Computed values

When InGa14Al in Amm2 is calculated with r2SCAN meta-GGA, the imaginary part of the interband dielectric function at 3 eV is 4.4 and the imaginary part of the interband dielectric function at 5 eV is 0.89. We ran r2SCAN meta-GGA on tetragonal Ir₈Cu intermetallic in No. 139 and found that its unscreened Drude plasma frequency ħω_p is 4.81 eV, its minimum Drude plasma frequency over polarization directions is 4.69 eV, its plasmonic quality factor −ε_1/ε_2 at 633 nm is 0.64, its solar absorptance at zero transmittance is 22 %, its visible transmittance T_vis at a film thickness of 10 nm is 10 % and its hyperbolic spectral bandwidth Δ(ħω) is 0.00 eV. We ran r2SCAN meta-GGA on orthorhombic Ca₆PdAg₅ intermetallic in No. 65 and found that its elastic shear modulus is 17.1 GPa, its Young's modulus (Y) is 45.3 GPa, its Poisson's ratio is 0.32, its volumetric mass density is 5.02 g/cm3, its incompressibility K is 42.5 GPa and its A^U is 0.24. We ran r2SCAN meta-GGA on hexagonal NdZnTl intermetallic in No. 194 (remark: 4f levels left out) and found that its calculated energy gap including spin-orbit interaction is 0.00 eV. We ran r2SCAN meta-GGA on tetragonal RuPdPt₂ intermetallic in No. 123 and found that its formation energy from the elements is -0.03 eV/atom. When tetragonal LaNi₂B₂C in No. 139 is calculated with r2SCAN meta-GGA, the elastic shear modulus is 69.6 GPa, the Young's modulus (Y) is 184 GPa, the Poisson's ratio is 0.32, the volumetric mass density is 6.90 g/cm3, the incompressibility K is 174 GPa and the A^U is 0.25. We ran r2SCAN meta-GGA on orthorhombic SrY₅ intermetallic in No. 38 and found that its average QTAIM charge of Sr is 0.92 e and its average QTAIM charge of Y is -0.18 e. When monoclinic Na₂Tl₂B₁₀O₁₇ in No. 15 is calculated with r2SCAN meta-GGA, the effective mass of holes at 2° to the c-axis is 2.8 m₀, the m_h* along b is 7.3 m₀ and the hole effective mass at 2° from the a* axis is 13 m₀. We ran r²SCAN+U on monoclinic lanthanum vanadium oxide (La₅V₂O₁₂) in No. 5 and found that its volumetric mass density is 5.73 g/cm3. We ran r2SCAN meta-GGA on perovskite YRuO₃ and found that its electric field gradient V_zz at Y is -8.54 ×10²¹ V/m², its Y quadrupolar asymmetry parameter η_Q is 0.16, its electric field gradient V_zz at Ru is -11.9 ×10²¹ V/m², its Ru quadrupolar asymmetry parameter η_Q is 0.64, its absolute value of the nuclear quadrupole coupling constant of ruthenium is 133 MHz and its highest-frequency Ru NQR line is 37.3 MHz. When rhombohedral silver magnesium plutonium oxide (AgMg₂PuO₆) in No. 146 is calculated with r²SCAN shifted to the HSE06 gap, the calculated offset of the absorption onset above the band gap is 0.22 eV, the absorption threshold for vertical transitions at α = 10 μm⁻¹ is 2.09 eV, the direct optical absorption coefficient α at λ = 589 nm is 14 per μm and the limiting efficiency of a 0.5-micrometre-thick solar cell based on the direct absorption spectrum is 19.4 %. When orthorhombic TiPt₅ intermetallic in No. 65 is calculated with r2SCAN meta-GGA, the perceptual lightness L* is 85, the color coordinate a* is 0.00, the CIE 1976 b* coordinate is 1 and the metric chroma C*_ab is 1. We ran r2SCAN meta-GGA on monoclinic titanium ruthenium sulfide (Ti₄RuS₈) in No. 12 and found that its average QTAIM charge of Ti is 1.77 e, its average QTAIM charge of Ru is 0.69 e and its average QTAIM charge of S is -0.97 e. We ran r2SCAN meta-GGA on monoclinic Zn₂Ga₆Sn intermetallic in No. 12 and found that its formation energy from the elements is 0.09 eV/atom. When orthorhombic HfNbMo₁₄ intermetallic in No. 65 is calculated with r2SCAN meta-GGA, the mean Hf Bader volume is 13.2 Å^3, the mean Nb Bader volume is 14.7 Å^3 and the mean Mo Bader volume is 16.3 Å^3. When monoclinic Ag₃TeS₃ in No. 11 is calculated with r2SCAN meta-GGA, the imaginary part of the interband dielectric function at 3 eV is 7.5 and the imaginary part of the interband dielectric function at 5 eV is 5.7. We ran r²SCAN+rVV10 on triclinic C₂₈H₃₂N₆ in No. 2 and found that its C 2p PDOS per atom integrated over occupied states is 2.8, its occupied C 2p band center relative to the valence band maximum is -5.05 eV, its H 1s PDOS per atom integrated over occupied states is 0.7, its occupied H 1s band center relative to the valence band maximum is -5.57 eV, its N 2p PDOS per atom integrated over occupied states is 3.5 and its occupied N 2p band center relative to the valence band maximum is -3.61 eV. We ran r2SCAN meta-GGA on tetragonal lanthanum cobalt rhodium arsenide (LaCoRhAs₂) in No. 129 and found that its incompressibility is 143 GPa. When monoclinic lanthanum gallium silicide (La₃Ga₄Si₂) in No. 12 is calculated with r2SCAN meta-GGA, the g(E_F) is 0.30 per eV per atom. We ran r2SCAN meta-GGA on tetragonal MgTi₂Pd₉ intermetallic in No. 123 (remark: metallic, and in good metals electrons carry most of the heat) and found that its K/G is 2.51, its longitudinal speed of sound is 5.13 km/s, its sound velocity v_T (shear mode) is 2.62 km/s, its mean acoustic wave velocity is 2.93 km/s, its Debye characteristic temperature is 355 K and its minimum phonon thermal conductivity is 0.95 W m-1 K-1. When Hf3Nb2In3 in Immm is calculated with r2SCAN meta-GGA, the formation energy from the elements is -0.15 eV/atom. When Sc6MnGa2 in P-62m is calculated with r2SCAN meta-GGA, the elastic shear modulus is 44.0 GPa, the Young's modulus (Y) is 109 GPa, the Poisson's ratio is 0.24, the volumetric mass density is 4.05 g/cm3, the incompressibility K is 69.6 GPa and the A^U is 0.46. When monoclinic niobium platinum selenide (Nb₂PtSe₆) in No. 12 is calculated with r²SCAN+rVV10, the net magnetic moment μ is 0.00 μ_B/atom. We ran HSE06 hybrid DFT on Ca2AgScTe4 in P2/m and found that its calculated smallest direct band-gap energy E_g,dir is 1.27 eV, its calculated energy gap including spin-orbit interaction is 0.76 eV and its calculated lowest direct bandgap including spin-orbit interaction is 0.98 eV.